First-principles data

When a neutral rhodium-on-bismuth antisite (Rh_{Bi}) in La5Rh2Bi (space group Fmmm) (32-atom cell, from the pure elements) is calculated with BEEF-vdW (remark: doubtful: it includes the strain energy of another functional's geometry), the formation energy is 0.83 eV. When a neutral palladium-on-zinc antisite (Pd_{Zn}) in Ca2Pd3Zn (space group R-3m) (24-atom cell, from the pure elements) is calculated with optB88-vdW (remark: doubtful: it includes the strain energy of another functional's geometry), the formation energy is 0.07 eV. When neutral interstitial silver (Ag_{i}) in Au4Ag7Sb (space group C2/m) (36-atom cell, from the pure elements) is calculated with r2SCAN, the formation energy is 2.07 eV. When a neutral missing yttrium atom (V_{Y}) (next to 5 Ga and 3 Zn) in Y3ZnGa2 (space group P-3m1) (36-atom cell, from the pure elements) is calculated with r2SCAN, the formation energy is 2.14 eV. We ran HSE06 on a neutral antimony-on-phosphorus antisite (Sb_{P}) in Sc6AsP2Sb3 (space group C2/m) (36-atom cell, from the pure elements) (remark: doubtful: it includes the strain energy of another functional's geometry) and found that its formation energy is 1.27 eV. When a neutral Sr vacancy in Sr3Ta4O12 (space group Im-3) (38-atom cell, from the pure elements) is calculated with r2SCAN, the formation energy is 2.47 eV. We ran PET-OMAD-S (machine-learned potential) on a neutral missing yttrium atom (V_{Y}) (next to 5 Se and 1 Si) in Y5SiSe4 (space group I4/m) (30-atom cell, from the pure elements) and found that its formation energy is 2.27 eV. We ran SevenNet-0+D3(BJ) (machine-learned potential) on a neutral missing antimony atom (V_{Sb}) (site 3 of 3) in ScSb3Se4Te2 (space group P1) (30-atom cell, from the pure elements) and found that its formation energy is 1.10 eV. When a neutral missing silicon atom (V_{Si}) (site 5 of 5) in Ge8Si5C3 (space group Cm) (48-atom cell, from the pure elements) is calculated with vdW-DF-cx (remark: doubtful: it includes the strain energy of another functional's geometry), the formation energy is 2.39 eV. When a neutral F interstitial in Zr2WMoS8 (space group Pmm2) (24-atom cell, from the pure elements) is calculated with LDA (remark: doubtful: it includes the strain energy of another functional's geometry), the formation energy is -1.98 eV. When a neutral Zn interstitial in Hg2Zn3S4Se (space group I-4m2) (30-atom cell, from the pure elements) is calculated with r2SCAN+SOC (remark: doubtful: it includes the strain energy of another functional's geometry), the formation energy is 1.65 eV. We ran HSE06 on a neutral Rh vacancy (site 3 of 3) in Rh5Pt2 (space group I4/mmm) (35-atom cell, Rh-rich) (remark: doubtful: it includes the strain energy of another functional's geometry) and found that its formation energy is 2.05 eV. We ran PBEsol on a neutral cobalt-on-palladium antisite (Co_{Pd}) in Sc4Rh2CoPd (space group R-3m) (32-atom cell, from the pure elements) and found that its formation energy is 1.07 eV. When a neutral arsenic-on-gallium antisite (As_{Ga}) (site 5 of 5) in ordered Ga2.5Al1.5N3As (space group P3m1) (48-atom cell, from the pure elements) is calculated with LDA (remark: doubtful: it includes the strain energy of another functional's geometry), the formation energy is 2.74 eV. We ran r2SCAN on a neutral missing nickel atom (V_{Ni}) in Ca3Ni2Zn2Sb4 (space group P-3m1) (33-atom cell, from the pure elements) and found that its formation energy is 0.12 eV. We ran PET-MAD-S 1.6 (machine-learned potential) on a neutral missing magnesium atom (V_{Mg}) in Mg3ZrIr4 (space group Im-3m) (32-atom cell, from the pure elements) and found that its formation energy is 3.73 eV.